Calculated properties

[DFT-r2SCAN] indium gallium oxide (amorphous, 3 In per 1 Ga), O atom (bonded to 2 In and 1 Ga; 2.78 Å from the defect) at an O vacancy holding one H (charge +1; as H on metal; the missing O was bonded to 4 In; nearest metals In at 2.2 Å, In at 2.4 Å, In at 2.6 Å, In at 2.7 Å and Ga at 2.9 Å) (remark: such values missed their lab check; a learned potential made the glass): ¹⁷O QCC (C_Q) = 4.40 MHz, asymmetry parameter η of the electric field gradient tensor = 0.11
[LAK on r²SCAN geometries] a-InGaZnO (In:Ga:Zn = 1:3:2), O atom (bonded to 2 Ga and 1 Zn; 3.60 Å from the defect) at an O vacancy (charge +2; the missing O was bonded to 2 Ga; nearest metals Ga at 1.6 Å, Ga at 2.7 Å, Zn at 2.8 Å, Ga at 3.1 Å and In at 3.5 Å) (remark: such values missed their lab check; a learned potential made the glass; includes a lasting rearrangement of the glass): ¹⁷O QCC (C_Q) = 4.23 MHz
[HSE06 on r²SCAN geometries] a-InGaZnO (In:Ga:Zn = 1:1:4), O atom (bonded to 1 In and 3 Zn; to 2 In and 2 Zn without the defect; 3.55 Å from the defect) at interstitial H (charge -1; as a hydroxyl; nearest metals Ga at 2.4 Å, Ga at 2.6 Å, Ga at 2.6 Å, Zn at 2.7 Å and Zn at 2.8 Å) (remark: such values missed their lab check; a learned potential made the glass; it may ionize in a larger cell; metals trap two of the electrons, and in HSE06 such forms are almost never as stable as charge +1; includes a lasting rearrangement of the glass): ¹⁷O QCC (C_Q) = -2.50 MHz
[LAK on r²SCAN geometries] indium gallium oxide (amorphous, 2 In per 1 Ga), O atom (bonded to 2 In and 1 Ga; 1.50 Å from the defect) at interstitial H (charge -1; as a hydroxyl; nearest metals Ga at 2.4 Å, In at 2.5 Å, In at 2.7 Å, In at 2.7 Å and In at 2.8 Å) (remark: such values missed their lab check; a learned potential made the glass; metals trap two of the electrons, and in HSE06 such forms are almost never as stable as charge +1): ¹⁷O QCC (C_Q) = 3.23 MHz
[DFT-r2SCAN] indium gallium oxide (amorphous, 1 In per 5 Ga), O atom (neighbours Ga at 1.90 Å (which has 4 O), Ga at 1.98 Å (4 O), Ga at 2.01 Å (4 O); 1.87 Å from the defect) at an O vacancy (charge +2; the missing O was bonded to 3 Ga; nearest metals Ga at 1.8 Å, Ga at 1.9 Å, Ga at 3.3 Å, Ga at 3.5 Å and Ga at 3.6 Å) (remark: such values missed their lab check; a learned potential made the glass; includes a lasting rearrangement of the glass): ¹⁷O QCC (C_Q) = 7.53 MHz, asymmetry parameter η of the electric field gradient tensor = 0.34
[HSE06 on r²SCAN geometries] a-InGaZnO (In:Ga:Zn = 3:2:1), O atom (bonded to 2 In and 1 Ga at 1.84 to 2.13 Å), melt-quench model no. 3, without defects (remark: such values missed their lab check; a learned potential made the glass): ¹⁷O QCC (C_Q) = 5.46 MHz
[DFT-r2SCAN] amorphous InGaZnO4 of low density (5.53 g/cm³), O atom (bonded to 2 Ga and 1 Zn; 3.70 Å from the defect) at two interstitial H from a split H2 (charge 0; as one H on metal and a hydroxyl; the metals nearest to either H are Zn at 1.6 Å, Ga at 2.4 Å, Zn at 2.5 Å, Ga at 2.6 Å and Zn at 2.7 Å) (remark: such values missed their lab check; a learned potential made the glass): ¹⁷O QCC (C_Q) = -4.25 MHz, asymmetry parameter η of the electric field gradient tensor = 0.84
[HSE06 on r²SCAN geometries] a-InGaZnO (In:Ga:Zn = 2:1:2), O atom (bonded to 2 In, 1 Ga and 1 Zn; 3.39 Å from the defect) at an O vacancy with one H 3.2 Å away (charge -1; as H on metal; the missing O was bonded to 1 In, 1 Ga and 2 Zn; the metals nearest to the vacant site are Ga at 1.5 Å, In at 1.9 Å, Zn at 2.2 Å, In at 3.0 Å and In at 3.6 Å) (remark: such values missed their lab check; a learned potential made the glass; metals trap two of the electrons, and in HSE06 such forms are almost never as stable as charge +1): ¹⁷O QCC (C_Q) = -1.75 MHz
[LAK on r²SCAN geometries] gallium zinc oxide (amorphous, 2 Ga per 1 Zn), O atom (bonded to 2 Ga and 1 Zn; 2.85 Å from the defect) at an O vacancy holding one H (charge -1; as H on metal; the missing O was bonded to 2 Ga and 2 Zn; nearest metals Ga at 1.6 Å, Ga at 2.1 Å, Zn at 2.4 Å, Zn at 3.3 Å and Zn at 3.4 Å) (remark: such values missed their lab check; a learned potential made the glass; metals trap two of the electrons; includes a lasting rearrangement of the glass): ¹⁷O QCC (C_Q) = 5.02 MHz
[HSE06 on r²SCAN geometries] gallium zinc oxide (amorphous, 1 Ga per 1 Zn), O atom (bonded to 1 Ga and 3 Zn at 1.90 to 2.08 Å), melt-quench model no. 4, without defects (remark: such values missed their lab check; a learned potential made the glass): ¹⁷O QCC (C_Q) = 1.75 MHz
[DFT-r2SCAN] a-InGaZnO (In:Ga:Zn = 2:3:1), O atom (bonded to 3 In and 1 Zn; 2.58 Å from the defect) at an O vacancy (charge +2; the missing O was bonded to 2 In, 1 Ga and 1 Zn; nearest metals In at 2.3 Å, In at 2.6 Å, Zn at 2.7 Å, Ga at 2.7 Å and In at 3.4 Å) (remark: such values missed their lab check; a learned potential made the glass): ¹⁷O QCC (C_Q) = -1.78 MHz, asymmetry parameter η of the electric field gradient tensor = 0.74
[DFT-r2SCAN] indium gallium oxide (amorphous, 1 In per 1 Ga), O atom (bonded to 3 In and 1 Ga at 1.97 to 2.27 Å), melt-quench model no. 7, without defects (remark: such values missed their lab check; a learned potential made the glass): ¹⁷O QCC (C_Q) = 1.17 MHz, asymmetry parameter η of the electric field gradient tensor = 0.53
[DFT-r2SCAN] amorphous Ga2O3, O atom (bonded to 4 Ga; to 3 Ga without the defect; 2.73 Å from the defect) at an O vacancy (charge 0; the missing O was bonded to 3 Ga; nearest metals Ga at 2.1 Å, Ga at 2.1 Å, Ga at 2.3 Å, Ga at 3.0 Å and Ga at 3.2 Å) (remark: such values missed their lab check; a learned potential made the glass): ¹⁷O QCC (C_Q) = -2.72 MHz, asymmetry parameter η of the electric field gradient tensor = 0.43
[HSE06 on r²SCAN geometries] a-InGaZnO (In:Ga:Zn = 3:1:1), O atom (bonded to 1 In and 2 Ga; 3.69 Å from the defect) at interstitial H (charge +1; as a hydroxyl; nearest metals Zn at 2.4 Å, Zn at 2.4 Å, In at 2.7 Å, In at 2.9 Å and Ga at 3.0 Å) (remark: such values missed their lab check; a learned potential made the glass): ¹⁷O QCC (C_Q) = 5.80 MHz
[LAK on r²SCAN geometries] indium zinc oxide (amorphous, 1 In per 5 Zn), O atom (bonded to 1 In and 3 Zn; 3.69 Å from the defect) at interstitial H (charge -1; as a hydroxyl; nearest metals Zn at 2.4 Å, Zn at 2.4 Å, Zn at 2.7 Å, Zn at 2.7 Å and Zn at 3.0 Å) (remark: such values missed their lab check; a learned potential made the glass; it may ionize in a larger cell; metals trap two of the electrons, and in HSE06 such forms are almost never as stable as charge +1; includes a lasting rearrangement of the glass): ¹⁷O QCC (C_Q) = 3.43 MHz
[DFT-r2SCAN] amorphous In-Zn oxide (In:Zn = 2:1), O atom (bonded to 2 In and 2 Zn at 1.93 to 2.24 Å), defect-free, quenched sample 6 (remark: such values missed their lab check; a learned potential made the glass): ¹⁷O QCC (C_Q) = 3.80 MHz, asymmetry parameter η of the electric field gradient tensor = 0.84
[HSE06 on r²SCAN geometries] amorphous In-Zn oxide (In:Zn = 1:2), O atom (bonded to 1 In and 3 Zn; 3.23 Å from the defect) at interstitial H (charge -1; as H on metal; nearest metals Zn at 1.6 Å, In at 2.2 Å, Zn at 2.4 Å, In at 3.1 Å and Zn at 3.1 Å) (remark: such values missed their lab check; a learned potential made the glass; usually not the lowest form at this charge): ¹⁷O QCC (C_Q) = -0.78 MHz
[DFT-r2SCAN] a-InGaZnO (In:Ga:Zn = 4:1:1), O atom (bonded to 4 In; 1.81 Å from the defect) at an O vacancy with one H 3.7 Å away (charge -1; as H on metal; the missing O was bonded to 4 In; the metals nearest to the vacant site are Ga at 1.7 Å, In at 1.7 Å, In at 1.8 Å, In at 3.2 Å and Zn at 3.6 Å) (remark: such values missed their lab check; a learned potential made the glass; it may ionize in a larger cell; metals trap two of the electrons, and in HSE06 such forms are almost never as stable as charge +1): ¹⁷O QCC (C_Q) = -3.04 MHz, asymmetry parameter η of the electric field gradient tensor = 0.63
[LAK on r²SCAN geometries] amorphous In-Zn oxide (In:Zn = 5:1), O atom (bonded to 3 In and 1 Zn; 3.88 Å from the defect) at an O vacancy holding two H (charge 0; as two H on metals; the missing O was bonded to 2 In and 1 Zn; nearest metals Zn at 1.9 Å, In at 2.2 Å, In at 2.4 Å, Zn at 3.2 Å and In at 3.4 Å) (remark: such values missed their lab check; a learned potential made the glass; the structure isn't a minimum in HSE06): ¹⁷O QCC (C_Q) = 1.56 MHz
[LAK on r²SCAN geometries] a-InGaZnO (In:Ga:Zn = 3:1:2), O atom (bonded to 1 In, 1 Ga and 1 Zn; 3.09 Å from the defect) at an O vacancy holding two H (charge 0; as two H on metals; the missing O was bonded to 2 In, 1 Ga and 1 Zn; nearest metals In at 2.0 Å, In at 2.2 Å, Ga at 2.3 Å, Zn at 2.8 Å and Ga at 3.3 Å) (remark: such values missed their lab check; a learned potential made the glass; includes a lasting rearrangement of the glass): ¹⁷O QCC (C_Q) = 5.25 MHz
[HSE06 on r²SCAN geometries] a-InGaZnO (In:Ga:Zn = 1:1:2), O atom (bonded to 1 In and 2 Zn; 3.53 Å from the defect) at an O vacancy (charge 0; the missing O was bonded to 2 In, 1 Ga and 1 Zn; nearest metals Ga at 1.6 Å, In at 1.9 Å, Zn at 2.3 Å, In at 2.7 Å and Ga at 3.0 Å) (remark: such values missed their lab check; a learned potential made the glass; includes a lasting rearrangement of the glass): ¹⁷O QCC (C_Q) = 4.59 MHz
[HSE06 on r²SCAN geometries] gallium zinc oxide (amorphous, 1 Ga per 2 Zn), O atom (bonded to 1 Ga and 2 Zn; 3.89 Å from the defect) at interstitial H (charge -1; as a hydroxyl; nearest metals Zn at 2.5 Å, Ga at 2.5 Å, Zn at 2.6 Å, Ga at 2.7 Å and Zn at 2.8 Å) (remark: such values missed their lab check; a learned potential made the glass; it may ionize in a larger cell; metals trap two of the electrons, and in HSE06 such forms are almost never as stable as charge +1): ¹⁷O QCC (C_Q) = 5.86 MHz
[HSE06 on r²SCAN geometries] gallium zinc oxide (amorphous, 5 Ga per 1 Zn), O atom (bonded to 3 Ga at 1.83 to 2.08 Å), melt-quench model no. 7, without defects (remark: such values missed their lab check; a learned potential made the glass): ¹⁷O QCC (C_Q) = 5.84 MHz
[HSE06 on r²SCAN geometries] indium zinc oxide (amorphous, 1 In per 3 Zn), O atom (bonded to 1 In and 4 Zn at 1.96 to 2.52 Å), melt-quench model no. 5, without defects (remark: such values missed their lab check; a learned potential made the glass): ¹⁷O QCC (C_Q) = -0.89 MHz
[LAK on r²SCAN geometries] a-InGaZnO (In:Ga:Zn = 1:4:1), O atom (bonded to 3 Ga; 1.99 Å from the defect) at an O vacancy holding one H (charge -1; as H on metal; the missing O was bonded to 1 In and 3 Ga; nearest metals Ga at 1.8 Å, Ga at 2.0 Å, In at 2.5 Å, Ga at 2.5 Å and Ga at 3.1 Å) (remark: such values missed their lab check; a learned potential made the glass; metals trap two of the electrons, and in HSE06 such forms are almost never as stable as charge +1): ¹⁷O QCC (C_Q) = 4.81 MHz
[HSE06 on r²SCAN geometries] a-InGaZnO (In:Ga:Zn = 1:2:1), O atom (bonded to 2 In and 2 Zn; 3.41 Å from the defect) at an O vacancy (charge 0; the missing O was bonded to 2 Ga and 1 Zn; nearest metals Zn at 1.6 Å, Ga at 1.7 Å, Ga at 2.3 Å, Ga at 2.8 Å and Zn at 3.7 Å) (remark: such values missed their lab check; a learned potential made the glass): ¹⁷O QCC (C_Q) = 3.04 MHz
[LAK on r²SCAN geometries] amorphous In-Ga-Zn oxide (In:Ga:Zn = 5:1:6), O atom (bonded to 2 In and 1 Zn; 2.44 Å from the defect) at an O vacancy holding one H (charge -1; as H on metal; the missing O was bonded to 3 In and 1 Ga; nearest metals In at 2.2 Å, In at 2.6 Å, Ga at 2.7 Å, In at 2.8 Å and In at 3.3 Å) (remark: such values missed their lab check; a learned potential made the glass; it may ionize in a larger cell; metals trap two of the electrons, and in HSE06 such forms are almost never as stable as charge +1): ¹⁷O QCC (C_Q) = 2.40 MHz
[HSE06 on r²SCAN geometries] amorphous In-Ga-Zn oxide (In:Ga:Zn = 10:1:1), O atom (bonded to 2 In and 1 Ga at 1.85 to 2.13 Å), defect-free, quenched sample 6 (remark: such values missed their lab check; a learned potential made the glass): ¹⁷O QCC (C_Q) = 5.09 MHz
[DFT-r2SCAN] gallium zinc oxide (amorphous, 1 Ga per 5 Zn), O atom (bonded to 4 Zn at 1.93 to 2.04 Å), melt-quench model no. 5, without defects (remark: such values missed their lab check; a learned potential made the glass): ¹⁷O QCC (C_Q) = 1.70 MHz, asymmetry parameter η of the electric field gradient tensor = 0.32
[LAK on r²SCAN geometries] indium zinc oxide (amorphous, 1 In per 1 Zn), O atom (bonded to 2 In and 2 Zn; 2.63 Å from the defect) at an O vacancy (charge 0; the missing O was bonded to 4 In; nearest metals In at 1.4 Å, In at 2.0 Å, In at 2.4 Å, In at 2.5 Å and Zn at 3.3 Å) (remark: such values missed their lab check; a learned potential made the glass): ¹⁷O QCC (C_Q) = 1.94 MHz
[HSE06 on r²SCAN geometries] indium gallium oxide (amorphous, 1 In per 2 Ga), O atom (bonded to 3 In and 1 Ga; 3.85 Å from the defect) at an O vacancy (charge 0; the missing O was bonded to 2 In and 1 Ga; nearest metals Ga at 1.4 Å, In at 2.1 Å, In at 2.5 Å, Ga at 2.9 Å and Ga at 3.3 Å) (remark: such values missed their lab check; a learned potential made the glass): ¹⁷O QCC (C_Q) = 1.56 MHz
[DFT-r2SCAN] a-InGaZnO (In:Ga:Zn = 2:1:3), O atom (bonded to 2 In and 2 Zn; 3.43 Å from the defect) at an O vacancy (charge 0; the missing O was bonded to 3 In and 1 Zn; nearest metals Zn at 1.9 Å, In at 1.9 Å, In at 2.1 Å, In at 2.3 Å and Ga at 3.3 Å) (remark: such values missed their lab check; a learned potential made the glass): ¹⁷O QCC (C_Q) = 3.67 MHz, asymmetry parameter η of the electric field gradient tensor = 0.57